{"formula": "p(2×2)-O on Ru(0001) at a quarter monolayer in hcp hollows", "case": "band of the antisymmetric C-H stretch of CH3 bonded to Si (6 modes per cell) at the reacting site after the step SiMe3(NMe2) → SiMe3* + NMe2*, supercell cross-section 1.0 nm²", "xc": "r2SCAN+rVV10", "remark": "not checked against measurements; the product may have lower forms", "IR intensity per cell with the field normal to the surface [km/mol]": 20}
{"formula": "standard-density a-SiO2 network prepared by the bond-switch technique", "case": "one HF molecule, at one cell's bottleneck, in a ring of 7 Si and 7 O atoms, centred 2.38 Å from the nearest atom of the undisturbed glass, closest contact H to O 1.57 Å", "xc": "r2SCAN on r2SCAN+rVV10 geometries", "remark": "not checked against measurements; the glass is a bond-switching model", "Ea for permeation (highest transition state on the easiest route through the glass vs. the free gas) [eV]": -0.04, "migration energy Em (deepest site to the peak of the lowest-barrier path across the glass) [eV]": 0.44}
{"formula": "bare (100)-oriented germanium surface with asymmetric dimers in a primitive (2×2) pattern", "case": "N atom (bonded to 2 C and Hf, and to Ge of the surface; one of 2 alike) of intact adsorbed HfCp(NMe2)3, adsorbed at a surface density of 0.78 × 10¹⁴ per cm²", "xc": "r2SCAN on r2SCAN+rVV10 geometries", "remark": "partly dissociated, with a bond stretched by over 18%", "atoms-in-molecules (AIM) charge on N in the ground state [e]": -1.25, "Q_Bader of N (final state, incl. core-hole charge) [e]": -1.20, "gain in QTAIM electron population of the adsorbate due to the core hole (exaggerates the charge transfer)": 0.32, "peak-to-peak variation of the initial-state nitrogen 1s shift among like atoms [eV]": 0.14}
{"formula": "unfunctionalized RuAl(110)", "case": "ordered monolayer of the thiol C4H10S (R-SH → RS* + ½ H2, R = butyl), 2-molecule cell, 3.19 molecules/nm²", "xc": "rev-vdW-DF2", "remark": "this kind of calculation missed its lab check; r2SCAN+rVV10's magnetism here may be an artefact", "monolayer height, measured from the uncoated surface's highest atom to the molecules' highest atom with H omitted [Å]": 4.7}